{"compound": "Li4NiN2", "space_group": "Immm", "method": "DFT (r2SCAN)", "net magnetic moment μ [Bohr magnetons per atom]": 0.00}